DFT results

Task: estimate the DFT-r2SCAN result for CeRhTe [F4̄3m].
Answer: mean Bader effective charge QB of Ce 1.45 e, mean Bader effective charge QB of Rh -0.77 e and mean Bader effective charge QB of Te -0.68 e

Q: What does DFT-r2SCAN give for rubidium hexafluorobromate (RbBrF₆) [R3̄]?
A: The energy separation ΔE to the next valence band is 1.50 eV.

Q: What does DFT-r2SCAN give for Y₅In₂Ga₂ [Cmce]?
A: The abs(CQ) for Ga is 13.3 MHz and the highest nuclear quadrupole resonance frequency of gallium is 7.29 MHz.

Q: What does DFT-r2SCAN give for MgZrGe [Pnma]?
A: The unscreened free-electron (Drude) plasma energy is 2.59 eV, the minimum Drude plasma frequency over polarization directions is 2.29 eV, the lowest volume plasmon energy Ep is 15.99 eV, the total solar absorptance of an opaque surface is 48 %, the visible light transmittance of a 10 nm film is 26 % and the hyperbolic window width is 0.00 eV.

Q: What does DFT-HSE06 give for K2GaNpCl6 [R3]?
A: The theoretical minimum vertical gap between the valence and conduction bands is 3.70 eV.

Q: What does DFT-r2SCAN give for GdCuSnSe2S [Cmcm]?
A: The nearest-neighbour Cu–S distance is 2.38 angstrom, the nearest-neighbour Cu–Se distance is 2.46 angstrom, the nearest-neighbour Gd–S distance is 2.77 angstrom and the nearest-neighbour Sn–Se distance is 3.06 angstrom.

Q: What does DFT-r2SCAN give for ordered TiMnFeGe₀.₅Si₀.₅ [P4̄m2]?
A: The Mn magnetic moment is 3.28 Bohr magnetons and the Fe magnetic moment is 2.48 Bohr magnetons.

Task: estimate the r2SCAN+U result for Cs₂InPuBr₆ [P2₁/c].
Answer: abs(CQ) for In 14.9 MHz and highest nuclear quadrupole resonance frequency of indium 2.48 MHz

Task: estimate the DFT-r2SCAN result for Hf₂Nb₄Ga₃C₃ [C2/c].
Answer: nearest-neighbour Nb–C distance 2.17 angstrom, nearest-neighbour Hf–C distance 2.26 angstrom and nearest-neighbour Nb–Ga distance 2.83 angstrom

Task: estimate the DFT-r2SCAN result for FeAgZn6 [P4/mmm].
Answer: 11 component of the elastic stiffness tensor in Voigt notation 139 GPa, 12 component of the elastic stiffness tensor in Voigt notation 90.9 GPa, 13 component of the elastic stiffness tensor in Voigt notation 96.0 GPa, 33 component of the elastic stiffness tensor in Voigt notation 132 GPa, 44 component of the elastic stiffness tensor in Voigt notation 52.5 GPa and 66 component of the elastic stiffness tensor in Voigt notation 64.7 GPa

Q: What does DFT-r2SCAN give for Pd₃Cu₂Au₃ [Pmmm]?
A: The interband part of Im ε(ω) at a photon energy of 0.5 eV is 38, the interband part of Im ε(ω) at a photon energy of 0.75 eV is 26, the interband part of Im ε(ω) at a photon energy of 1 eV is 21, the interband part of Im ε(ω) at a photon energy of 1.25 eV is 21, the interband part of Im ε(ω) at a photon energy of 1.5 eV is 20 and the interband part of Im ε(ω) at a photon energy of 2 eV is 15.

Q: What does r2SCAN+rVV10 give for BaPrAlSe4 [P21/m] (remark: 4f levels left out)?
A: The energy above the hull (EAH) is 12 meV per atom and the theoretical density is 5.16 g/cm^3.

Task: estimate the DFT-r2SCAN result for Zr₂Ni₂Sn [P4/mbm] (remark: metallic, and in good metals electrons carry most of the heat).
Answer: bulk modulus divided by modulus of rigidity 2.17, P-wave velocity VP 5.38 km s⁻¹, transverse wave speed cT 2.87 km s⁻¹, average speed of sound 3.21 km s⁻¹, Debye temp. 371 K and κph,min 0.93 W m⁻¹ K⁻¹

Task: estimate the DFT-r2SCAN result for In5Ga4Bi2 [C2/m].
Answer: ΔHf 0.07 eV/atom

Task: estimate the DFT-r2SCAN result for Zr3NiRhCuAl3 [P-6].
Answer: unscreened free-electron (Drude) plasma energy 2.92 eV, minimum Drude plasma frequency over polarization directions 1.06 eV, lowest volume plasmon energy Ep 16.49 eV, plasmonic figure of merit −ε′/ε″ at 633 nm 0.02, total solar absorptance of an opaque surface 41 % and visible light transmittance of a 10 nm film 19 %

Task: estimate the r2SCAN+U+rVV10 result for Cs₂AgVCl₆ [C2/m].
Answer: average spin moment per V atom including induced moments 2 Bohr magnetons